First-principles data

Within EAM (force field), orthorhombic TaMo$_3$ [#71] (-1% [001] uniaxial strain) is found to have a V/N of 16.1 Å3/atom.
monoclinic La$_4$Bi$_3$Te [#13] ((100)-plane biaxial strain: -1%) was studied in MACE-MPA-0 (machine-learned potential), where its V/N equals 36.1 Å3/atom.
Within DFT-PBEsol, tetragonal SrIrGe$_3$ [#107] is found to have a V/N of 20.0 Å3/atom.
Within rVV10, monoclinic CH$_5$NSe$_2$ [#7] (pressure: 4 GPa) is found to have a V/N of 11.9 Å3/atom.